Formula	Space group	System	Theory	Remark	Result
KTiZr2O6	#38	-	PBEsol	-	density of states within about 0.2 eV of the Fermi energy 0.454 states/eV per atom; DOS spin polarization near E_F 99.98 %; maximum spin magnetic moment on a single atom 0.852 μ_B
YHfFe4	#216	-	PBE	-	density of states within about 0.2 eV of the Fermi energy 0.688 states/eV per atom; DOS spin polarization near E_F 13.63 %; maximum spin magnetic moment on a single atom 1.837 μ_B
NaTl-type LiIn	-	-	AM05	-	density of states within about 0.2 eV of the Fermi energy 0.196 states/eV per atom; average Fermi velocity 6.209 10⁵ m/s
Ge2InSbTe5	#156	uniaxial strain ∥ [1-100]: -1.6%	rVV10	-	density of states within about 0.2 eV of the Fermi energy 0.342 states/eV per atom; strain energy E_s 1.159 meV atom⁻¹; applied uniaxial stress (σ > 0 for tension) -0.684 GPa
AuGaSTe	#160	-	LDA	-	density of states within about 0.2 eV of the Fermi energy 0.105 states/eV per atom
PdAg2Cu3Sn2	#6	strained +1.5% in shear between [010] and [001]	PBE	-	density of states within about 0.2 eV of the Fermi energy 0.304 states/eV per atom; strain energy E_s 0.353 meV atom⁻¹; shear stress 0.455 GPa
Sr2CrGeO6	#225	-	r²SCAN+rVV10	-	density of states within about 0.2 eV of the Fermi energy 0.365 states/eV per atom; DOS spin polarization near E_F 100 %; maximum spin magnetic moment on a single atom 2.118 μ_B
BaCaCu2Si2	Pmm2	-	RPBE	-	density of states within about 0.2 eV of the Fermi energy 0.631 states/eV per atom
trinickel silicide (Ni3Si)	#221	-	PBE	doubtful	density of states within about 0.2 eV of the Fermi energy 0.474 states/eV per atom
W3Ag2	Fmmm	-	PBEsol	-	density of states within about 0.2 eV of the Fermi energy 0.547 states/eV per atom
BeAl	#187	-	PBE	-	density of states within about 0.2 eV of the Fermi energy 0.394 states/eV per atom; average Fermi velocity 11.47 10⁵ m/s
VFeCoNi	Pmmm	-	WC	doubtful	density of states within about 0.2 eV of the Fermi energy 0.486 states/eV per atom; average Fermi velocity 3.105 10⁵ m/s; DOS spin polarization near E_F -75.35 %; maximum spin magnetic moment on a single atom 1.928 μ_B
GeSiCSn	#6	-	PBEsol	-	density of states within about 0.2 eV of the Fermi energy 0.305 states/eV per atom
Ti6GaBSb	#174	pressurized to 8 GPa	LDA	-	density of states within about 0.2 eV of the Fermi energy 0.641 states/eV per atom
Cu2ZnSnO4	P-3m1	+2.25% biaxial strain in the (0001) plane, other dimensions held	AM05	-	density of states within about 0.2 eV of the Fermi energy 0.612 states/eV per atom; maximum spin magnetic moment on a single atom 0.000 μ_B
SrZnOsO4	#107	-	r2SCAN	-	density of states within about 0.2 eV of the Fermi energy 0.398 states/eV per atom
LiIrGa2	#225	(001) in-plane biaxial strain of -1.5%	vdW-DF-C09	-	density of states within about 0.2 eV of the Fermi energy 0.394 states/eV per atom; average Fermi velocity 8.027 10⁵ m/s
CdHgSbF	#187	-	PBE+D3(BJ)	-	density of states within about 0.2 eV of the Fermi energy 0.191 states/eV per atom; average Fermi velocity 6.014 10⁵ m/s
AgCuPdSn	#6	+2.4% biaxial (100) strain at constant perpendicular cell length	r2SCAN	-	density of states within about 0.2 eV of the Fermi energy 0.361 states/eV per atom; strain energy E_s 14.05 meV atom⁻¹; direction-averaged in-plane stress σ_ip (positive for tension) 5.510 GPa
InB3N4	#187	-	r²SCAN+rVV10	doubtful	density of states within about 0.2 eV of the Fermi energy 0.107 states/eV per atom
WNbS4	-	two-dimensional (2D) nanosheet	PBE	-	density of states within about 0.2 eV of the Fermi energy 0.444 states/eV per atom
TaIrCo2	P4/mmm	-	PBEsol	-	density of states within about 0.2 eV of the Fermi energy 0.815 states/eV per atom; average Fermi velocity 3.108 10⁵ m/s; Voigt–Reuss–Hill shear modulus 165.2 GPa; Hill-averaged Young's modulus 418.5 GPa; single-crystal elastic constant C11 463.6 GPa; single-crystal elastic constant C12 255.8 GPa
copper(I) aluminate (CuAlO2)	#99	-	AM05	-	density of states within about 0.2 eV of the Fermi energy 0.273 states/eV per atom; average Fermi velocity 1.850 10⁵ m/s
FeB-type YNi	#62	pressurized to 10 GPa	PBEsol	-	density of states within about 0.2 eV of the Fermi energy 0.666 states/eV per atom